DFT results

Q: What does MACE-MPA-0 (machine-learned potential) give for CPbSeSn in R3m, no. 160 (remark: doubtful: it includes the strain energy of another functional's geometry)?
A: The heat of formation is 0.58 eV per atom.

Q: What does HSE06 give for S4Te4V3W in P3m1, no. 156?
A: The calculated electronic band gap is 0.00 eV.

Task: estimate the PBE+D4 result for CaMg2As2 in P-3m1 (-0.8% biaxial strain in the (0001) plane) (remark: doubtful: the cell isn't fully relaxed).
Answer: min. optical phonon freq. at Γ (imag. as negative) 104.9 cm-1

Task: estimate the PBE+D3(BJ) result for ordered HfS0.5Se1.5 in P3m1, no. 156 (+2.4% [11-20] uniaxial strain).
Answer: electron band mass 0.44 mₑ